Formula, Symmetry, System, Functional, Remark, Result
(100) BeHgS2 surface, Pna21, film thickness 9.6 Å, hybrid DFT (HSE06), -, theoretical energy gap 2.79 eV
(010) AcCN2F surface, P21/m, film thickness 6.2 Å, HISS, doubtful: it includes the strain energy of another functional's geometry, surface energy γ 0.74 J m-2
(110) ScFeIrRh surface, F-43m, film thickness 8.7 Å, DFT (r2SCAN), -, mean density of states in a window of roughly ±0.2 eV centred on E_F 0.502 states/eV per atom; spin polarisation of the electronic states near the Fermi level -40.59 %; largest single-site spin moment (m_max) 3.419 μB
magnesium aluminate, Cmcm, "Na on the Al site (Na(Al)), with 8.33% sodium", DFT (PBEsol), -, net spin magnetisation per cell 1.972 μB; largest single-site spin moment (m_max) 0.274 μB